Calculated properties

wurtzite Al0.83Sc0.17N with Gd on 16.7% of the cation sites, stress-free, one quasi-random Al32Sc8Gd8N48 cell, single domain by r2SCAN+rVV10 (remark: not checked against measurements) → piezoelectric stress coefficient e33 2.07 C/m2, piezoelectric stress coefficient e31 -0.68 C/m2, piezoelectric stress coefficient e15 -0.36 C/m2, e31,f -1.78 C/m2
(Ga, Gd)-codoped w-AlN with Ga on 8.33% and Gd on 8.33% of cation sites, fully relaxed, single Al₄₀Ga₄Gd₄N₄₈ SQS, single domain by r²SCAN (remark: not checked against measurements) → piezoelectric stress coefficient e33 1.43 C/m2, piezoelectric stress coefficient e31 -0.54 C/m2, piezoelectric stress coefficient e15 -0.36 C/m2, e31,f -1.01 C/m2
V,N-codoped polar orthorhombic Hf₀.₅Zr₀.₅O₂ (Pca2₁) with V on 12.5% of cation sites and N on 6.25% of anion sites, zero external stress, one Hf₁₄Zr₁₄V₄O₆₀N₄ SQS supercell, one domain, index 1 for the long axis and 3 for the polar axis, pointing along P relative to fluorite by r2SCAN+rVV10 (remark: not checked against measurements) → piezoelectric stress coefficient e33 -2.04 C/m2, piezoelectric stress coefficient e31 -3.03 C/m2, piezoelectric stress coefficient e32 -1.90 C/m2, piezoelectric stress coefficient e15 -0.51 C/m2, piezoelectric stress coefficient e24 0.60 C/m2
polar orthorhombic (Pca21) Hf₀.₅Zr₀.₅O₂ with Ce on 6.25% of the cation sites, (001)-oriented film, ε = +2% (biaxial), one Hf₁₅Zr₁₅Ce₂O₆₄ special quasirandom structure, monodomain, x1 along the long cell axis, x3 along P referenced to fluorite by r2SCAN+rVV10 (remark: not checked against measurements) → piezoelectric stress coefficient e33 -2.24 C/m2, piezoelectric stress coefficient e31 -2.94 C/m2, piezoelectric stress coefficient e32 -2.02 C/m2, piezoelectric stress coefficient e15 -0.52 C/m2, piezoelectric stress coefficient e24 0.49 C/m2
wz-AlN with a cation-site Lu concentration of 8.33%, fully relaxed, single Al₄₄Lu₄N₄₈ SQS, single domain by GGA-PBEsol (remark: not checked against measurements) → piezoelectric stress coefficient e33 1.78 C/m2, piezoelectric stress coefficient e31 -0.68 C/m2, piezoelectric stress coefficient e15 -0.33 C/m2, e31,f -1.36 C/m2
polar orthorhombic (Pca21) ZrO2 with Zn on 3.12% of the cation sites and W on 3.12% of the cation sites, stress-free, one quasi-random Zr30ZnWO64 cell, single domain, axis 1 the long one and 3 along the polarization as counted from fluorite by HSE06 (remark: not checked against measurements) → piezoelectric stress coefficient e33 -1.73 C/m2, piezoelectric stress coefficient e31 -3.00 C/m2, piezoelectric stress coefficient e32 -2.15 C/m2, piezoelectric stress coefficient e15 -0.44 C/m2, piezoelectric stress coefficient e24 0.57 C/m2
polar orthorhombic (Pca21) ZrO2 with N on 3.12% of the anion sites and F on 3.12% of the anion sites, at zero stress, Zr₃₂O₆₀N₂F₂ supercell without domain walls, tensor axes: 1 long axis, 3 along P (P = 0 in fluorite) by GGA-PBEsol (remark: not checked against measurements) → piezoelectric stress coefficient e33 -1.25 C/m2, piezoelectric stress coefficient e31 -1.44 C/m2, piezoelectric stress coefficient e32 -1.64 C/m2, piezoelectric stress coefficient e15 -0.26 C/m2, piezoelectric stress coefficient e24 0.70 C/m2
(Be, Sn)-codoped w-AlN with Be on 12.5% and Sn on 12.5% of cation sites, fully relaxed, single Al₃₆Be₆Sn₆N₄₈ SQS, single domain by GGA-PBEsol (remark: not checked against measurements) → piezoelectric stress coefficient e33 1.61 C/m2, piezoelectric stress coefficient e31 -0.64 C/m2, piezoelectric stress coefficient e15 -0.34 C/m2, e31,f -1.16 C/m2
wz-Ga₀.₇₅Sc₀.₂₅N with a cation-site B concentration of 8.33%, fully relaxed, single Ga₃₂Sc₁₂B₄N₄₈ SQS, single domain by LDA (remark: not checked against measurements) → piezoelectric stress coefficient e33 1.67 C/m2, piezoelectric stress coefficient e31 -0.41 C/m2, piezoelectric stress coefficient e15 -0.26 C/m2, e31,f -1.15 C/m2
wz-AlN with a cation-site Gd concentration of 8.33%, (0001) film, -3% biaxial strain, one Al₄₄Gd₄N₄₈ SQS, single-domain by GGA-PBEsol (remark: not checked against measurements) → piezoelectric stress coefficient e33 1.09 C/m2, piezoelectric stress coefficient e31 -0.77 C/m2, piezoelectric stress coefficient e15 -0.61 C/m2, e31,f -1.12 C/m2
Pca2_1 HfO₂:Al with 6.25% Al on the cation sublattice and 1.56% compensating plus 3.12% uncompensated V_O on the O sublattice, zero external stress, one Hf₃₀Al₂O₆₁ SQS supercell, one domain, index 1 for the long axis and 3 for the polar axis, pointing along P relative to fluorite by LDA (remark: not checked against measurements) → piezoelectric stress coefficient e33 -1.24 C/m2, piezoelectric stress coefficient e31 -0.82 C/m2, piezoelectric stress coefficient e32 -1.09 C/m2, piezoelectric stress coefficient e15 -0.08 C/m2, piezoelectric stress coefficient e24 0.89 C/m2
Pca2₁ Hf₀.₅Zr₀.₅O₂ with an uncompensated oxygen-vacancy concentration of 1.56% of the O sublattice, (001)-oriented film, ε = -2% (biaxial), one Hf₁₆Zr₁₆O₆₃ special quasirandom structure, monodomain, x1 along the long cell axis, x3 along P referenced to fluorite by LDA (remark: not checked against measurements) → piezoelectric stress coefficient e33 -1.26 C/m2, piezoelectric stress coefficient e31 -0.68 C/m2, piezoelectric stress coefficient e32 -1.60 C/m2, piezoelectric stress coefficient e15 0.01 C/m2, piezoelectric stress coefficient e24 0.89 C/m2
Sc,F-codoped polar orthorhombic ZrO₂ (Pca2₁) with Sc on 3.12% of cation sites and F on 1.56% of anion sites, zero external stress, one Zr₃₁ScO₆₃F SQS supercell, one domain, index 1 for the long axis and 3 for the polar axis, pointing along P relative to fluorite by r2SCAN+rVV10 (remark: not checked against measurements) → piezoelectric stress coefficient e33 -1.58 C/m2, piezoelectric stress coefficient e31 -1.63 C/m2, piezoelectric stress coefficient e32 -1.85 C/m2, piezoelectric stress coefficient e15 -0.26 C/m2, piezoelectric stress coefficient e24 0.70 C/m2
wz-GaN with a cation-site In concentration of 16.7%, (0001) film, +2% biaxial strain, one Ga₄₀In₈N₄₈ SQS, single-domain by r2SCAN+rVV10 (remark: not checked against measurements) → piezoelectric stress coefficient e33 1.15 C/m2, piezoelectric stress coefficient e31 -0.29 C/m2, piezoelectric stress coefficient e15 -0.23 C/m2, e31,f -0.62 C/m2
polar orthorhombic (Pca21) ZrO₂ with Ti on 12.5% of the cation sites, (001)-oriented film, ε = 0% (biaxial), one Zr₂₈Ti₄O₆₄ special quasirandom structure, monodomain, x1 along the long cell axis, x3 along P referenced to fluorite by GGA-PBEsol (remark: not checked against measurements) → piezoelectric stress coefficient e33 -2.56 C/m2, piezoelectric stress coefficient e31 -3.83 C/m2, piezoelectric stress coefficient e32 -3.02 C/m2, piezoelectric stress coefficient e15 -0.54 C/m2, piezoelectric stress coefficient e24 0.72 C/m2
polar orthorhombic (Pca21) Hf0.5Zr0.5O2 with Dy on 12.5% of the cation sites and compensating vacancies on 3.12% of the O sites, stress-free, one quasi-random Hf14Zr14Dy4O62 cell, single domain, axis 1 the long one and 3 along the polarization as counted from fluorite by GGA-PBEsol (remark: not checked against measurements; functionals disagree widely) → piezoelectric stress coefficient e33 -0.65 C/m2